DFT results

crystal; system; theory; remark; result
gas-phase activation of HI by Ir(Me-amd)(CO)2 to give the oxidative addition product IrH(Me-amd)I(CO)2; Me-amd: N,N'-dimethylacetamidinate; ωB97X-D3(BJ); the path may end in a higher isomer of the product; "ΔS of reaction at 1 bar and 298 K -166.8 J/(mol K); zero-point energy correction to the reaction enthalpy 13.9 kJ mol⁻¹"
the gas-phase protolysis GaHF2 + H2 → GaH2F + HF; -; ωB97X-D3(BJ); -; "ΔS of reaction at 1 bar and 298 K 18.5 J/(mol K); zero-point energy correction to the reaction enthalpy 9.1 kJ mol⁻¹"
vapor-phase oxidative addition (OA) step RuCl4 + H2O → RuH(OH)Cl4; -; ωB97X-D3(BJ) (ωB97X-V for some structures); "a ground state's spin is unsure; a structure keeps a stray imaginary mode; spin-contaminated; a species has a lower, rearranged form; the path may end in a higher isomer of the product"; "ΔS of reaction at 1 bar and 298 K -102.9 J/(mol K); zero-point energy correction to the reaction enthalpy -6.8 kJ mol⁻¹"
protonolysis reaction ScBr3 + CH3C(O)OH → Sc(CH3C(O)O)Br2 + HBr in the gas phase; -; ωB97X-D3(BJ); -; "ΔS of reaction at 1 bar and 298 K -25.3 J/(mol K); zero-point energy correction to the reaction enthalpy -12.8 kJ mol⁻¹"
gas-phase protolysis of the titanium complex Ti(N(CH3)2)4 by H2O2 to give Ti(N(CH3)2)3(OOH) + HN(CH3)2; -; ωB97X-D3(BJ); -; "ΔS of reaction at 1 bar and 298 K 4.2 J/(mol K); zero-point energy correction to the reaction enthalpy 6.6 kJ mol⁻¹"
homogeneous gas reaction InCl3 + GeH3 → InCl2 + GeH3Cl (abstraction route); -; ωB97X-D3(BJ); -; "ΔS of reaction at 1 bar and 298 K 9.6 J/(mol K); zero-point energy correction to the reaction enthalpy 7.9 kJ mol⁻¹"
gas-phase addition MoO2(acac)2 + BCl3 → MoO(BCl2O)(acac)2Cl; acac: acetylacetonate; ωB97X-D3(BJ); -; "ΔS of reaction at 1 bar and 298 K -185.7 J/(mol K); zero-point energy correction to the reaction enthalpy 7.3 kJ mol⁻¹"
gas-phase ligand exchange Ni(dmap)2 + Si2H6 → NiH(dmap) + CH3N(CH3)CH2CH(CH3)OSiH2SiH3; dmap: 1-dimethylamino-2-propoxide; ωB97X-D3(BJ); -; "ΔS of reaction at 1 bar and 298 K 61.2 J/(mol K); zero-point energy correction to the reaction enthalpy -4.2 kJ mol⁻¹"
gas-phase reaction RuCp2 + SiCl(OSiH3)3 → RuCpCl + Si(OSiH3)3(cyclo[CHCHCHCHCH]); "second reactant: a molecular model of a chloride; surface modeled: silica"; ωB97X-D3(BJ); -; ΔS of reaction at 1 bar and 298 K 44.9 J/(mol K)
gas-phase ligand exchange Ir(acac)(CO)2 + TiCl4 → IrCl(CO)2 + Ti(acac)Cl3; acac: acetylacetonate; ωB97X-D3(BJ); -; "ΔS of reaction at 1 bar and 298 K 32.7 J/(mol K); zero-point energy correction to the reaction enthalpy -3.5 kJ mol⁻¹"
gas-phase ligand exchange between Mo(CH3)Cl4 and Al(CH3)3 to form Mo(CH3)2Cl3 and Al(CH3)2Cl; -; ωB97X-D3(BJ); -; "ΔS of reaction at 1 bar and 298 K -6.8 J/(mol K); zero-point energy correction to the reaction enthalpy 4.6 kJ mol⁻¹"
gas-phase ligand exchange between ScH2Cl and SiH4 to form ScH3 and SiH3Cl; -; ωB97X-D3(BJ); -; "ΔS of reaction at 1 bar and 298 K -0.9 J/(mol K); zero-point energy correction to the reaction enthalpy -4.6 kJ mol⁻¹"
the gas-phase ligand exchange WHBr4 + BH3 → WH2Br3 + BH2Br; -; ωB97X-D3(BJ); -; "ΔS of reaction at 1 bar and 298 K 31.9 J/(mol K); zero-point energy correction to the reaction enthalpy 0.4 kJ mol⁻¹"
gas-phase ligand exchange between SiBr4 and SiH3N(CH3)2 to form SiBr3N(CH3)2 and SiH3Br; -; ωB97X-D3(BJ); -; ΔS of reaction at 1 bar and 298 K 5.0 J/(mol K)
the gas-phase reaction MoCp2 + SiH(OSiH3)3 → MoH(Si(OSiH3)3)Cp2; "second reactant: a molecular model of a hydride; surface modeled: silica"; ωB97X-D3(BJ); -; "ΔS of reaction at 1 bar and 298 K -219.2 J/(mol K); zero-point energy correction to the reaction enthalpy 12.7 kJ mol⁻¹"
protolytic elimination of CH4 from Al(CH3)2Cl + H2O2 to form Al(CH3)(OOH)Cl in the gas phase; -; ωB97X-D3(BJ); -; "ΔS of reaction at 1 bar and 298 K -36.4 J/(mol K); zero-point energy correction to the reaction enthalpy 2.5 kJ mol⁻¹"
the gas-phase abstraction CrO2Cl2 + SiH3 → CrO2Cl + SiH3Cl; -; ωB97X-D3(BJ); -; "ΔS of reaction at 1 bar and 298 K 23.9 J/(mol K); zero-point energy correction to the reaction enthalpy 5.3 kJ mol⁻¹"
gas-phase ligand exchange Rh(hfac)(CO)2 + SiH2Cl2 → RhH(CO)2 + SiHCl2OC(CF3)(CHC(CF3)(O)); hfac: hexafluoroacetylacetonate; ωB97X-D3(BJ); -; "ΔS of reaction at 1 bar and 298 K 36.3 J/(mol K); zero-point energy correction to the reaction enthalpy -6.0 kJ mol⁻¹"
gas-phase ligand exchange between SnH3(CH3) and BH3 to form SnH4 and BH2CH3; -; ωB97X-D3(BJ); -; "ΔS of reaction at 1 bar and 298 K 4.3 J/(mol K); zero-point energy correction to the reaction enthalpy -1.0 kJ mol⁻¹"
gas-phase reaction Sc(N(CH3)2)3 + HI → Sc(N(CH3)2)2I + HN(CH3)2; -; ωB97X-D3(BJ); -; "ΔS of reaction at 1 bar and 298 K 31.4 J/(mol K); zero-point energy correction to the reaction enthalpy 18.9 kJ mol⁻¹"
the gas-phase ligand exchange BHBr2 + SiH4 → BH2Br + SiH3Br; -; ωB97X-D3(BJ); -; "ΔS of reaction at 1 bar and 298 K 12.5 J/(mol K); zero-point energy correction to the reaction enthalpy 3.5 kJ mol⁻¹"
protonolysis reaction ZrF4 + (CH3)3CNH2 → Zr((CH3)3CNH)F3 + HF in the gas phase; -; ωB97X-D3(BJ); -; "ΔS of reaction at 1 bar and 298 K -14.8 J/(mol K); zero-point energy correction to the reaction enthalpy -9.6 kJ mol⁻¹"
the gas-phase protolysis Nb(CH3O)5 + HCOOH → Nb(CH3O)4(HCOO) + CH3OH; -; ωB97X-D3(BJ); -; "ΔS of reaction at 1 bar and 298 K -17.7 J/(mol K); zero-point energy correction to the reaction enthalpy 0.9 kJ mol⁻¹"
gas-phase ligand exchange between ZrF4 and GeH4 to form ZrHF3 and GeH3F; -; ωB97X-D3(BJ); -; "ΔS of reaction at 1 bar and 298 K 25.0 J/(mol K); zero-point energy correction to the reaction enthalpy -0.9 kJ mol⁻¹"